DFT results

With r²SCAN+rVV10, we obtain for AgAl(AsO4)F (C2/c) a magnetization M of 0.00 μB/atom. With r²SCAN, we obtain for rhombohedral TaHf3ScC5 (R-3m) a calculated bandgap of 0.00 eV. With r²SCAN, we obtain for KInO2 (Pbca) a mass density of 4.39 g/cm3, an E_hull (compound itself excluded from the hull) of 111 meV per atom and an atomization energy per atom of 3.94 eV per atom. With r²SCAN, we obtain for trigonal V2PbO7 (P-31c) a magnetization M of 0.00 μB/atom. With r²SCAN+rVV10, we obtain for orthorhombic CuAsTe (Pnma) a magnetization M of 0.00 μB/atom. Calculations on CuTe (R-3m) (face: (0 0 1)) with RPBE (remark: on (0001)) yield an E_pzc from RPBE of 0.66 V and a RPBE electric double-layer capacitance of 14.0 μF/cm². Calculations on CaZrN2 (C2/c) with HSE06 yield a calculated min. direct gap of 1.28 eV and a calculated band gap with SOC of 1.26 eV. Calculations on cubic Ru6Ca4O19(1 1 0) (I23) with r²SCAN yield a surface energy of 1.11 J/m2. Calculations on Al3TaN4 (P63/mmc) with r²SCAN, quasi-harmonic to first order yield an axial thermal expansivity (1/c)(dc/dT) at 300 K from the r2SCAN meta-GGA of 7.0 ppm/K. Calculations on tetragonal InCsS2 (I4/mcm) with r²SCAN+rVV10 yield a magnetization M of 0.00 μB/atom. With HSE06, we obtain for KCuThSeS2 (Cmcm) a calculated bandgap of 2.81 eV. Calculations on cubic Cu3KGe4Si3S12 (P-43n) with r²SCAN+rVV10 yield an E_f of -0.62 eV per atom. Calculations on the (11-1) surface of LiPrO2 (P21/c) (against: Si) with band alignment in G0W0 (on r²SCAN's bands) (remark: about 0.4 eV less on a face of like energy; 4f levels left out) yield a ΔEc relative to Si (G₀W₀, lowest-energy surface) of 4.88 eV. Calculations on maslovite (PtBiTe) with r²SCAN+rVV10 yield a mean atomic volume of 24.9 Å³/atom. Calculations on kesterite Cu2ZnSnSe4 (I-4) with r²SCAN yield a shear modulus G of 27 GPa and a Young's modulus E of 71 GPa. Calculations on Y2Mo3O12 (C2/c) with PBE0 yield a PBE0 band gap of 5.40 eV. When Y2Mo3O12 (phase not stated) is measured, the optical gap is 4.1 eV (undoped, sol-gel sample, absorbs water, optical absorption). Calculations on orthorhombic AlCd2NaO4 (Pmn2_1) with r²SCAN yield a magnetization M of 0.00 μB/atom. With r²SCAN, we obtain for Heusler Ru2MnSi (Fm-3m) a magnetization M of 0.00 μB/atom. Calculations on CdPd7BrF15 (R3) with r²SCAN0 yield a max. atomic moment of 1.52 μB, a spontaneous magnetization of 0.07 T and an energy by which FM order is favored over the best competing order of -35.8 meV per magnetic atom. Calculations on orthorhombic Ta4Hf3Ba8O24 (Cmmm) (ion: Cu, by: interstitial, directions: 1) with r²SCAN (on a learned potential's structures, which DFT didn't relax again where its forces were small, with any size correction from that potential's own relaxations) yield a diffusion barrier of interstitial copper along the most favourable path of 3.93 eV. Calculations on alpha-Zr(11-21) (P6_3/mmc) with r²SCAN yield a work function φ of 3.34 eV. Measurements on Zr (P63/mmc) find a work function of 4 eV. With r²SCAN, we obtain for Pt27Cu5 (I4/mmm) a compression modulus of 256 GPa. With r²SCAN, we obtain for trigonal WV2(10-10) (P-3m1) a work function φ of 3.89 eV. Calculations on orthorhombic TcBr3 (Pmmn) (NM calculation) with r²SCAN+rVV10 yield a mass density of 5.32 g/cm3, an atomization energy per atom of 3.22 eV per atom and a D(EF) of 1.261 per eV per atom.